{"formula": "rutile TiO2", "sg": "P42/mnm", "case": "(110) surface, 9.7 Å film", "xc": "r2SCAN", "remark": "doubtful: it includes the strain energy of another functional's geometry", "E_surf [J m-2]": 0.99, "lab value": "TiO2 (rutile, P42/mnm): mean surface energy 2.2 J/m² (surface enthalpy)"}
{"formula": "VWSi4", "sg": "Cmmm", "case": "(010) surface, 11.7 Å film", "xc": "PBE", "remark": "doubtful: it includes the strain energy of another functional's geometry", "E_surf [J m-2]": 2.35}
{"formula": "AuNiSn8", "sg": "C222", "case": "(010) surface, slab thickness = 5.8 Å", "xc": "SevenNet-0 (machine-learned potential)", "E_surf [J m-2]": 0.14}
{"formula": "O5Ta2", "sg": "Cmmm", "case": "(010) surface, slab thickness = 13.0 Å", "xc": "PBEsol", "E_surf [J m-2]": 0.74}
{"formula": "CoCu", "sg": "C2/m", "case": "(100) surface, slab thickness = 16.4 Å", "xc": "PBE", "E_surf [J m-2]": 1.71}
{"formula": "Lu2PBi", "sg": "R-3m", "case": "(11-20) surface, 4.0 Å film", "xc": "MACE-MPA-0 (machine-learned potential)", "E_surf [J m-2]": 0.92}
{"formula": "Al3Co3Ti2", "sg": "R3m", "case": "(11-20) surface, slab thickness = 6.9 Å", "xc": "PBEsol", "E_surf [J m-2]": 1.53}
{"formula": "LiCuS", "sg": "P63/mmc", "case": "(11-20) surface, 9.7 Å film", "xc": "r2SCAN", "E_surf [J m-2]": 0.62}
{"formula": "Al12W", "sg": "Im-3", "case": "(001) surface, slab thickness = 11.3 Å", "xc": "PBEsol", "E_surf [J m-2]": 1.36}
{"formula": "CoNiSi", "sg": "F-43m", "case": "(110) surface, slab thickness = 5.7 Å", "xc": "MACE-MPA-0 (machine-learned potential)", "E_surf [J m-2]": 1.51}
{"formula": "C40 Si2W", "case": "(11-20) surface, slab thickness = 10.0 Å", "xc": "PBE", "E_surf [J m-2]": 1.96}
{"formula": "orthorhombic CuSe2", "case": "(100) surface, slab thickness = 7.5 Å", "xc": "r2SCAN+rVV10", "remark": "doubtful: it includes the strain energy of another functional's geometry", "E_surf [J m-2]": 0.67}
{"formula": "BCNb2Ta2", "sg": "P-3m1", "case": "(10-10) surface, slab thickness = 5.4 Å", "xc": "PET-OMAD-S (machine-learned potential)", "E_surf [J m-2]": 2.48}
{"formula": "ordered In0.4Ga0.6As0.8Sb0.2", "sg": "Cm", "case": "(010) surface, slab thickness = 4.2 Å", "xc": "PBEsol", "E_surf [J m-2]": 0.48}
{"formula": "CdN2Si", "sg": "R3m", "case": "(11-20) surface, slab thickness = 4.7 Å", "xc": "PBEsol", "E_surf [J m-2]": 0.91}
{"formula": "ordered Ga0.5Al0.5N", "sg": "P3m1", "case": "(11-20) surface, slab thickness = 9.4 Å", "xc": "PET-OMat-S (machine-learned potential)", "E_surf [J m-2]": 1.96}
{"formula": "ordered Zr0.5Ti0.5N", "sg": "C2/m", "case": "(010) surface, slab thickness = 4.7 Å", "xc": "PBEsol", "E_surf [J m-2]": 2.90}
{"formula": "bcc Sr", "case": "(001) surface, slab thickness = 11.7 Å", "xc": "r2SCAN+rVV10", "remark": "doubtful: it includes the strain energy of another functional's geometry", "E_surf [J m-2]": 0.43}
{"formula": "IrPd", "sg": "R-3m", "case": "(11-20) surface, slab thickness = 5.4 Å", "xc": "r2SCAN", "remark": "doubtful: it includes the strain energy of another functional's geometry", "E_surf [J m-2]": 2.36}
{"formula": "Al2CNTi4", "sg": "P-3m1", "case": "(10-10) surface, slab thickness = 13.1 Å", "xc": "PBEsol", "remark": "doubtful: it includes the strain energy of another functional's geometry", "E_surf [J m-2]": 2.96}
{"formula": "Ga4AlAs5", "sg": "Cm", "case": "(11-20) surface, 6.0 Å film", "xc": "LDA", "remark": "doubtful: it includes the strain energy of another functional's geometry", "E_surf [J m-2]": 0.89}
{"formula": "ZnBi2O6", "sg": "P42/mnm", "case": "(001) surface, 5.0 Å film", "xc": "PBE", "E_surf [J m-2]": 1.44}
{"formula": "wurtzite MgTe", "case": "(10-10) surface, slab thickness = 11.9 Å", "xc": "LDA", "E_surf [J m-2]": 0.39}
{"formula": "InKTe2", "sg": "I4/mcm", "case": "(101) surface, slab thickness = 8.5 Å", "xc": "PBE", "E_surf [J m-2]": 0.29}
{"formula": "FeMoP", "sg": "Pnma", "case": "(100) surface, slab thickness = 11.8 Å", "xc": "MACE-MPA-0 (machine-learned potential)", "E_surf [J m-2]": 2.69}
{"formula": "SnTi3", "sg": "Cmcm", "case": "(001) surface, slab thickness = 4.7 Å", "xc": "PBEsol", "E_surf [J m-2]": 1.71}
{"formula": "MgS3Zn2", "sg": "Cm", "case": "(010) surface, slab thickness = 5.7 Å", "xc": "optB88-vdW", "E_surf [J m-2]": 0.78}
{"formula": "CN2V2Zr", "sg": "P3m1", "case": "(11-20) surface, slab thickness = 7.6 Å", "xc": "PW91", "remark": "doubtful: it includes the strain energy of another functional's geometry", "E_surf [J m-2]": 2.23}
{"formula": "ordered Hf0.5Ti0.5O2", "sg": "C2/m", "case": "(100) surface, slab thickness = 10.1 Å", "xc": "PBEsol", "E_surf [J m-2]": 1.05}
{"formula": "Al6As3P2Sb", "sg": "Cm", "case": "(010) surface, slab thickness = 12.1 Å", "xc": "SCAN", "remark": "doubtful: it includes the strain energy of another functional's geometry", "E_surf [J m-2]": 0.80}
{"formula": "Cl3HRb4", "sg": "P4/mmm", "case": "(110) surface, slab thickness = 9.7 Å", "xc": "PBEsol", "E_surf [J m-2]": 0.11}
{"formula": "SrAu2As2", "sg": "P4/nmm", "case": "(100) surface, 4.5 Å film", "xc": "PBEsol", "E_surf [J m-2]": 0.59}